Task: estimate the HSE06 result for a H interstitial defect in rutile (TiO2) (atoms exchanged with reservoirs of the pure elements) (remark: not checked against measurements).
Answer: formation energy with Fermi level in mid gap -1.22 eV, most stable charge with Fermi level in mid gap 1 e, formation energy with Fermi level at valence band top (charge +1) -2.93 eV and formation energy with Fermi level at valence band top (charge 0) 0.26 eV

Task: estimate the r²SCAN with HSE06 band edges result for a K interstitial defect in cubic In2O3 (atoms exchanged with reservoirs of the pure elements) (remark: a lower state may be missing; not checked against measurements).
Answer: formation energy with Fermi level in mid gap 1.34 eV and most stable charge with Fermi level in mid gap 1 e

Task: estimate the rev-vdW-DF2 with HSE06 band edges result for an In dopant on a Si site in zinc-blende Ge0.5Si0.5 (atoms exchanged with reservoirs of the pure elements) (remark: not checked against measurements).
Answer: formation energy with Fermi level in mid gap 0.96 eV and most stable charge with Fermi level in mid gap -1 e

Q: What does rev-vdW-DF2 with HSE06 band edges give for Zr on Ge's site in GeSi3 (space group P-4m2) (an ordered alloy, with the pure elements as reservoirs) (remark: not checked against measurements)?
A: The formation energy with Fermi level in mid gap is 2.09 eV and the most stable charge with Fermi level in mid gap is 0.00 e.

Q: What does r²SCAN+rVV10 with HSE06 band edges give for a Cu interstitial defect in InSb (atoms exchanged with reservoirs of the pure elements) (remark: an unsure finite-size correction; a lower state may be missing; not checked against measurements)?
A: The formation energy with Fermi level in mid gap is 0.99 eV and the most stable charge with Fermi level in mid gap is 1 e.

Q: What does rev-vdW-DF2 with HSE06 band edges give for interstitial F in 3C-SiC (space group F-43m) (with the pure elements as reservoirs) (remark: a lower state may be missing; not checked against measurements)?
A: The formation energy with Fermi level in mid gap is 1.89 eV and the most stable charge with Fermi level in mid gap is -1 e.

Task: estimate the rev-vdW-DF2 with HSE06 band edges result for a Ta dopant on an Al site in alpha-AlF3 (atoms exchanged with reservoirs of the pure elements) (remark: not checked against measurements).
Answer: formation energy with Fermi level in mid gap 3.71 eV and most stable charge with Fermi level in mid gap 1 e

Q: What does r²SCAN with HSE06 band edges give for a Sb dopant on a Be site in wurtzite BeO (atoms exchanged with reservoirs of the pure elements) (remark: not converged with the cell's size; not checked against measurements)?
A: The formation energy with Fermi level in mid gap is 11.19 eV and the most stable charge with Fermi level in mid gap is 1 e.